Simulation summary

PET-OMAD-S (machine-learned potential) gives a neutral Te vacancy in PbSnSTe (R3m) (28-atom cell, from the pure elements) an E<sub>form</sub> of 1.73 eV.
MS2 predicts that a neutral Sn vacancy (next to 4 Ge) in SnGe (P3m1) (32-atom cell, Sn-rich) (remark: doubtful: it includes the strain energy of another functional's geometry) has an E<sub>form</sub> of 1.80 eV.
rev-vdW-DF2 predicts that neutral interstitial Li (Li<sub>i</sub>) in trigonal Se (under +3% of biaxial strain in the (0001) plane, 27-atom cell, from the pure elements) (remark: doubtful) has an E<sub>form</sub> of -0.78 eV.
PET-OMat-S (machine-learned potential) predicts that a neutral Cs vacancy (V<sub>Cs</sub>) in Cs<sub>2</sub>CuF<sub>6</sub> (Fm-3m, No. 225) (36-atom cell, from the pure elements) has an E<sub>form</sub> of 6.23 eV.
SevenNet-0 (machine-learned potential) gives a neutral O vacancy (V<sub>O</sub>) (4-fold site) in Hf<sub>3</sub>NbO<sub>8</sub> (I-42m, No. 121) (24-atom cell, from the pure elements) an E<sub>form</sub> of 5.14 eV.
r2SCAN predicts that neutral antisite Sn on the S sublattice (Sn<sub>S</sub>) in Sn<sub>3</sub>S<sub>2</sub>Se (P-3m1, No. 164) (24-atom cell, from the pure elements) (remark: doubtful: it includes the strain energy of another functional's geometry) has an E<sub>form</sub> of 2.12 eV.
PBE+D3(BJ) predicts that a neutral Ge interstitial (Ge<sub>i</sub>) in SiGe<sub>3</sub>O<sub>8</sub> (C2, No. 5) (24-atom cell, from the pure elements) has an E<sub>form</sub> of 1.62 eV.
LDA gives a neutral P vacancy (V<sub>P</sub>) (site 3 of 3) in In<sub>4</sub>Ga<sub>2</sub>P<sub>3</sub>As<sub>3</sub> (Cm, No. 8) (36-atom cell, from the pure elements) (remark: doubtful: it includes the strain energy of another functional's geometry) an E<sub>form</sub> of 2.52 eV.
PET-MAD-S 1.6 (machine-learned potential) predicts that a neutral Sn-on-S antisite in SnGeSSe (R3m) (28-atom cell, from the pure elements) (remark: doubtful: it relaxed to a cell whose proportions differ from the given one's by over 8%) has an E<sub>form</sub> of 2.10 eV.
PBE predicts that a neutral N vacancy (V<sub>N</sub>) (site 7 of 8) in GeSi<sub>2</sub>N<sub>4</sub> (Pm, No. 6) (28-atom cell, from the pure elements) (remark: doubtful: it includes the strain energy of another functional's geometry) has an E<sub>form</sub> of 1.98 eV.
PET-OMAD-S (machine-learned potential) gives a neutral Ta vacancy (V<sub>Ta</sub>) in TiSiTaC<sub>3</sub> (Imm2, No. 44) (30-atom cell, from the pure elements) an E<sub>form</sub> of 5.12 eV.
PBEsol gives a neutral Ta-on-W antisite in Ta7W (Im-3m) (32-atom cell, Ta-rich) (remark: doubtful: it includes the strain energy of another functional's geometry) an E<sub>form</sub> of -0.01 eV.
SevenNet-l3i5 (machine-learned potential) predicts that neutral antisite Ga on the Al sublattice (Ga<sub>Al</sub>) in AlGa<sub>2</sub>As<sub>3</sub> (I-4m2, No. 119) (54-atom cell, from the pure elements) has an E<sub>form</sub> of 0.30 eV.
optB88-vdW predicts that neutral antisite Ni on the Si sublattice (Ni<sub>Si</sub>) in Ni<sub>2</sub>Si (Pnma, No. 62) (24-atom cell, Si-rich) has an E<sub>form</sub> of 2.04 eV.
MACE-MPA-0 (machine-learned potential) predicts that a neutral O vacancy (V<sub>O</sub>) (next to 1 Nb and 1 Zr) in Ba<sub>2</sub>ZrNbO<sub>6</sub> (P4/mmm, No. 123) (30-atom cell, from the pure elements) has an E<sub>form</sub> of 6.31 eV.
PET-OMat-S (machine-learned potential) gives a neutral As vacancy (site 2 of 6) in InAl5As6 (P1) (24-atom cell, from the pure elements) an E<sub>form</sub> of 2.40 eV.